Calculated properties

When Zr in place of Hf at the 180° domain wall on (010) in polar orthorhombic (Pca21) Hf0.5Zr0.5O2 (with the tetragonal pattern kept and the polar layers in register, cations ordered in planes that alternate along c, at -1% biaxial strain across the polar axis, charge 0, defect at (0, 0, 0) of the non-polar parent's cell, one defect per 53 Å² of wall) is calculated with HSE06 on r2SCAN+rVV10 geometries (remark: not checked against measurements), the binding energy to the wall (positive if they attract) is 0.021 eV and the size of its energy difference between the two domains is 0.001 eV.
When Cd on the Zn site at the 180° domain boundary on the (21-30) plane in wurtzite ZnO (IDB* model, kink interval 2½ cells, step mechanism: kink motion, charge: 0, wall area per defect: 89 Å²) is calculated with LDA on r2SCAN+rVV10 geometries (remark: not checked against measurements), the binding energy to the wall (positive if they attract) is 0.033 eV and the size of its energy difference between the two domains is 0.001 eV.
We ran PBEsol on r2SCAN+rVV10 geometries on a proton on O at the 180° domain wall on (110) in tetragonal PbTiO3 (SrTiO3-clamped a and b axes, net charge +1 on the defect, crystal coordinates (0.5, 0.5, 0) in the non-polar parent cell, defect density on the wall 1 per 91 Å²) (remark: not checked against measurements; uncorrected for its images' field, which can attract the wall) and found that its binding energy to the wall (positive if they attract) is 0.158 eV and its size of its energy difference between the two domains is 0.001 eV.
When substitutional Al_Hf defect at the (010) 180° domain wall of Pca2_1 HfO2 (polar layers in register with the tetragonal pattern kept, -2% biaxial strain normal to the polar axis, -1 charge state, defect at non-polar parent-cell coordinates (0, 0, 0), one defect per 52 Å² wall area) is calculated with LDA on r2SCAN+rVV10 geometries (remark: not checked against measurements; the wall slides freely from some places; the wall is held partway through a step, so it depends on the defects' spacing; uncorrected for its images' field, which can attract the wall), the binding energy to the wall (positive if they attract) is 0.309 eV.
We ran HSE06 on r2SCAN+rVV10 geometries on a vacancy of O at the 180° domain wall on (010) in polar orthorhombic (Pca21) HfO2 (with the tetragonal pattern kept and the polar layers in register, at -2% biaxial strain across the polar axis, charge 0, defect at (0.25, 0.75, 0.25) of the non-polar parent's cell, 3-fold O site, one defect per 52 Å² of wall) (remark: not checked against measurements) and found that its binding energy to the wall (positive if they attract) is 0.073 eV and its size of its energy difference between the two domains is 0.001 eV.
When a vacancy of O at the 180° domain wall on (010) in polar orthorhombic (Pca21) ZrO2 (with the tetragonal pattern kept and the polar layers in register, charge 0, defect at (0.25, 0.25, 0.25) of the non-polar parent's cell, 4-fold O site, one defect per 54 Å² of wall) is calculated with r2SCAN on r2SCAN+rVV10 geometries (remark: not checked against measurements), the binding energy to the wall (positive if they attract) is -0.015 eV and the size of its energy difference between the two domains is 0.002 eV.